When a $\mathrm{Mo_{i}}$ center in rutile germanium oxide (space group P4$_2$/mnm, No. 136) is calculated with r2SCAN with HSE06 band edges (remark: a lower state may be missing; an unsure finite-size correction; such peaks were too low in GaN), the PL peak position for radiative hole capture by the +2 charge state is 1.18 eV.